According to PBEsol, CuPtTe4 in P2/m has a DOS within ~0.4 eV of EF of 0.525 states/eV per atom.
At the LDA level, In2AsN in P4/mmm shows a DOS within ~0.4 eV of EF of 0.449 states/eV per atom.
At the optPBE-vdW level, PdPtIn2 in Immm shows a DOS within ~0.4 eV of EF of 0.382 states/eV per atom.
At the vdW-DF3-opt1 level, ordered Ba2.5Ca1.5Cd in P1 shows a DOS within ~0.4 eV of EF of 1.279 states/eV per atom.
At the PBEsol level, Nb5ZrN6 in P-6m2 shows a DOS within ~0.4 eV of EF of 0.252 states/eV per atom.
At the PBEsol level, Ru5Ta in Amm2 shows a DOS within ~0.4 eV of EF of 0.965 states/eV per atom.
At the MS2 level, AlB2-type HfB2 in P6/mmm shows a DOS within ~0.4 eV of EF of 0.095 states/eV per atom.
At the PBEsol level, B2 ZrRu in Pm-3m shows a DOS within ~0.4 eV of EF of 0.377 states/eV per atom and a highest zone-center phonon frequency of the computed cell of 228.2 cm^-1.
At the HSE06 level, Sn7Ge3PbSi in P3m1 (4.5 GPa) shows a DOS within ~0.4 eV of EF of 0.035 states/eV per atom.
According to BEEF-vdW, Zr4S5Te3 in P3m1 has a DOS within ~0.4 eV of EF of 0.364 states/eV per atom.
According to mBEEF, Cu10NiCo in C2/m has a DOS within ~0.4 eV of EF of 0.393 states/eV per atom, a spin polarization ratio near the Fermi energy of -9.07 % and a max. atomic spin moment ms of 1.876 μB.
According to HISS, ordered Hf1.5ZrTi0.5Sn in Fmmm has a DOS within ~0.4 eV of EF of 0.717 states/eV per atom and a highest zone-center phonon frequency of the computed cell of 200.5 cm^-1.
According to BEEF-vdW, In2Ni9Sb in P-3m1 has a DOS within ~0.4 eV of EF of 1.107 states/eV per atom, a spin polarization ratio near the Fermi energy of -10.67 %, a max. atomic spin moment ms of 0.092 μB and an excess enthalpy over a mechanical mixture of Pm-3m Ni3In and Pm-3m Ni3Sb of -18.11 meV atom⁻¹.
At the optB88-vdW level, La3SbBiAs in C2/c (2 GPa) shows a DOS within ~0.4 eV of EF of 0.195 states/eV per atom.
At the optB88-vdW level, PbSi2Ge3 in P3m1 shows a DOS within ~0.4 eV of EF of 0.248 states/eV per atom.
According to rev-vdW-DF2, Mo2Sn2PtS10 in P-3m1 has a DOS within ~0.4 eV of EF of 0.287 states/eV per atom and a max. atomic spin moment ms of 0.000 μB.
At the HSE06 level, PdNi3Si8 in Pm-3m shows a DOS within ~0.4 eV of EF of 0.207 states/eV per atom.
According to HSE06, HfTaPd10 in C2/m has a DOS within ~0.4 eV of EF of 0.293 states/eV per atom.
At the WC level, AlPd2Nb in P4/mmm shows a DOS within ~0.4 eV of EF of 0.608 states/eV per atom.
At the PBEsol level, ordered W0.5Mo0.5Si2 in P4/nmm shows a DOS within ~0.4 eV of EF of 0.113 states/eV per atom, a shear modulus (VRH average) of 193.5 GPa, a Young's modulus (Voigt–Reuss–Hill average) of 451.8 GPa, an elastic stiffness c11 of 424.6 GPa, an elastic stiffness c12 of 128.4 GPa and an elastic stiffness c13 of 98.92 GPa.
At the HSE06 level, PdNi3Ru4P4 in P-43m (remark: doubtful) shows a DOS within ~0.4 eV of EF of 0.395 states/eV per atom.
At the HSE06 level, MnMo2W in Imm2 shows a DOS within ~0.4 eV of EF of 0.634 states/eV per atom.
According to vdW-DF2, La4Ga2SiGe5 in C2 has a DOS within ~0.4 eV of EF of 0.440 states/eV per atom.
According to PBEsol, Mg2Au2AlGa in P-4m2 has a DOS within ~0.4 eV of EF of 0.377 states/eV per atom, a highest zone-center phonon frequency of the computed cell of 286.6 cm^-1 and an excess enthalpy over a mechanical mixture of F-43m MgAuGa and F-43m MgAuAl of -1.582 meV atom⁻¹.
According to TPSS, ordered Ta1.5Nb0.5TiC3 in P3m1 has a DOS within ~0.4 eV of EF of 0.315 states/eV per atom.
According to r2SCAN, Al3Ru6TaZr2 in Cmmm has a DOS within ~0.4 eV of EF of 0.404 states/eV per atom.
At the r2SCAN level, Ni3Pt3Co3WMn2 in P-1 shows a DOS within ~0.4 eV of EF of 0.582 states/eV per atom, a spin polarization ratio near the Fermi energy of -15.73 %, a highest zone-center phonon frequency of the computed cell of 273.3 cm^-1, a max. atomic spin moment ms of 3.861 μB and an excess enthalpy over a mechanical mixture of Pmmm MnCoPtNi and Pmmm WCoPtNi of -53.81 meV atom⁻¹.
According to HSE06, Ni2PdSe4 in Cmmm has a DOS within ~0.4 eV of EF of 0.457 states/eV per atom and a highest zone-center phonon frequency of the computed cell of 262.1 cm^-1.
At the r2SCAN level, CNb2 in P-3m1 shows a DOS within ~0.4 eV of EF of 0.416 states/eV per atom and a highest zone-center phonon frequency of the computed cell of 637.0 cm^-1.
According to HSE06, Al4N2AsSb in Pmm2 has a DOS within ~0.4 eV of EF of 0.156 states/eV per atom.
According to HSE06, Ni2Co2PdPt in Imm2 has a DOS within ~0.4 eV of EF of 0.226 states/eV per atom, a spin polarization ratio near the Fermi energy of 14.46 %, a highest zone-center phonon frequency of the computed cell of 416.0 cm^-1 and a max. atomic spin moment ms of 2.278 μB.
According to PBEsol+SOC, RuCaSr2O6 in I4/m has a DOS within ~0.4 eV of EF of 0.380 states/eV per atom, a max. atomic spin moment ms of 1.217 μB and a largest single-atom μ_orb (magnitude) of 0.047 μB.